DFT results

According to r²SCAN, FeAu3 in P4/mmm has an unscreened plasma energy of the conduction electrons of 5.69 eV, a smallest eigenvalue of the unscreened plasma frequency tensor of 3.86 eV, a Q_LSP (−ε′/ε″) at 633 nm of 0.94, a fraction of incident sunlight absorbed by an opaque specimen of 29 %, a light transmittance τ_v of a 10 nm layer of 32 % and a spectral width of the hyperbolic regime of 0.00 eV.
At the r²SCAN level, Sc6P2N in P21/c shows an unscreened plasma energy of the conduction electrons of 1.56 eV, a smallest eigenvalue of the unscreened plasma frequency tensor of 1.26 eV, a lowest plasmon energy of 15.96 eV, a fraction of incident sunlight absorbed by an opaque specimen of 55 %, a light transmittance τ_v of a 10 nm layer of 45 % and a spectral width of the hyperbolic regime of 0.00 eV.
At the r²SCAN level, MgIn2 in Cmcm shows an unscreened plasma energy of the conduction electrons of 8.24 eV, a smallest eigenvalue of the unscreened plasma frequency tensor of 7.34 eV, a lowest plasmon energy of 11.23 eV, a Q_LSP (−ε′/ε″) at 633 nm of 2.9, a fraction of incident sunlight absorbed by an opaque specimen of 10 % and a light transmittance τ_v of a 10 nm layer of 15 %.
At the r²SCAN level, CaLa2YIr in P4/mmm shows an unscreened plasma energy of the conduction electrons of 2.97 eV, a smallest eigenvalue of the unscreened plasma frequency tensor of 2.86 eV, a lowest plasmon energy of 10.57 eV, a Q_LSP (−ε′/ε″) at 633 nm of 0.09, a fraction of incident sunlight absorbed by an opaque specimen of 44 % and a light transmittance τ_v of a 10 nm layer of 32 %.
At the r²SCAN level, Y2RuSnC in P4/mmm shows an unscreened plasma energy of the conduction electrons of 4.98 eV, a smallest eigenvalue of the unscreened plasma frequency tensor of 4.57 eV, a lowest plasmon energy of 15.59 eV, a Q_LSP (−ε′/ε″) at 633 nm of 0.04, a fraction of incident sunlight absorbed by an opaque specimen of 43 % and a light transmittance τ_v of a 10 nm layer of 26 %.
At the r²SCAN level, TiRu5Ga4 in P4/mmm shows an unscreened plasma energy of the conduction electrons of 5.66 eV, a smallest eigenvalue of the unscreened plasma frequency tensor of 4.09 eV, a lowest plasmon energy of 19.62 eV, a fraction of incident sunlight absorbed by an opaque specimen of 43 %, a light transmittance τ_v of a 10 nm layer of 31 % and a spectral width of the hyperbolic regime of 0.00 eV.
According to r2SCAN+rVV10, La4SbAsSe2 in P2/m has an unscreened plasma energy of the conduction electrons of 3.70 eV, a smallest eigenvalue of the unscreened plasma frequency tensor of 3.57 eV, a lowest plasmon energy of 1.37 eV, an extent of the optically clear region above the plasmon energy of 0.31 eV, a fraction of incident sunlight absorbed by an opaque specimen of 61 % and a light transmittance τ_v of a 10 nm layer of 56 %.
According to r²SCAN, Mg5Ga3 in Cmmm has an unscreened plasma energy of the conduction electrons of 7.02 eV, a smallest eigenvalue of the unscreened plasma frequency tensor of 6.73 eV, a lowest plasmon energy of 12.72 eV, a Q_LSP (−ε′/ε″) at 633 nm of 0.95, a fraction of incident sunlight absorbed by an opaque specimen of 19 % and a light transmittance τ_v of a 10 nm layer of 13 %.
According to r²SCAN, inverse Heusler Fe2CoGe has an unscreened plasma energy of the conduction electrons of 5.95 eV, a lowest plasmon energy of 21.69 eV, a Q_LSP (−ε′/ε″) at 633 nm of 0.19, a fraction of incident sunlight absorbed by an opaque specimen of 41 %, a light transmittance τ_v of a 10 nm layer of 19 % and a ⟨ε_2^inter⟩ (800–2500 nm) of 11.
At the r²SCAN level, Ag4ZnSn in P4/mmm shows an unscreened plasma energy of the conduction electrons of 7.51 eV, a smallest eigenvalue of the unscreened plasma frequency tensor of 6.66 eV, a lowest plasmon energy of 8.67 eV, a Q_LSP (−ε′/ε″) at 633 nm of 1.4, a fraction of incident sunlight absorbed by an opaque specimen of 19 % and a light transmittance τ_v of a 10 nm layer of 22 %.
At the r²SCAN level, TaMoFe in P4/nmm shows an unscreened plasma energy of the conduction electrons of 4.23 eV, a smallest eigenvalue of the unscreened plasma frequency tensor of 2.29 eV, a lowest plasmon energy of 22.30 eV, a fraction of incident sunlight absorbed by an opaque specimen of 38 %, a light transmittance τ_v of a 10 nm layer of 15 % and a spectral width of the hyperbolic regime of 0.00 eV.
According to r²SCAN, Mo4GaSiC2 in P-6m2 has an unscreened plasma energy of the conduction electrons of 4.90 eV, a smallest eigenvalue of the unscreened plasma frequency tensor of 3.03 eV, a lowest plasmon energy of 22.52 eV, a Q_LSP (−ε′/ε″) at 633 nm of 0.21, a fraction of incident sunlight absorbed by an opaque specimen of 41 % and a light transmittance τ_v of a 10 nm layer of 25 %.
According to r²SCAN, Hf2PdZnGe2 in Pmc21 has an unscreened plasma energy of the conduction electrons of 2.65 eV, a smallest eigenvalue of the unscreened plasma frequency tensor of 2.54 eV, a lowest plasmon energy of 17.73 eV, a fraction of incident sunlight absorbed by an opaque specimen of 48 %, a light transmittance τ_v of a 10 nm layer of 24 % and a spectral width of the hyperbolic regime of 0.00 eV.
At the r²SCAN level, Sr3Ni2Ir7 in R-3m shows an unscreened plasma energy of the conduction electrons of 3.41 eV, a smallest eigenvalue of the unscreened plasma frequency tensor of 2.67 eV, a lowest plasmon energy of 22.17 eV, a Q_LSP (−ε′/ε″) at 633 nm of 0.30, a fraction of incident sunlight absorbed by an opaque specimen of 32 % and a light transmittance τ_v of a 10 nm layer of 14 %.
At the r2SCAN+rVV10 level, LaZnBi2 in P4/nmm shows an unscreened plasma energy of the conduction electrons of 4.53 eV, a smallest eigenvalue of the unscreened plasma frequency tensor of 1.41 eV, a lowest plasmon energy of 12.13 eV, a fraction of incident sunlight absorbed by an opaque specimen of 41 %, a light transmittance τ_v of a 10 nm layer of 17 % and a spectral width of the hyperbolic regime of 0.50 eV.
According to r²SCAN, Mg2AuZn in P4/mmm has an unscreened plasma energy of the conduction electrons of 8.27 eV, a lowest plasmon energy of 10.41 eV, a Q_LSP (−ε′/ε″) at 633 nm of 2.5, a fraction of incident sunlight absorbed by an opaque specimen of 13 %, a light transmittance τ_v of a 10 nm layer of 22 % and a spectral width of the hyperbolic regime of 0.00 eV.